{"formula": "Pt5SnSi", "sg": "P4/mmm", "xc": "r2SCAN meta-GGA", "magnetic moment [Bohr magnetons per atom]": 0.0}
{"formula": "tantalum carbosulfide (Ta2CS2)", "sg": "#150", "xc": "r2SCAN+rVV10", "interlayer sliding barrier [meV Å⁻²]": 0.15, "energy barrier for interlayer sliding at the more resistant gap if two exist [meV Å⁻²]": 0.22}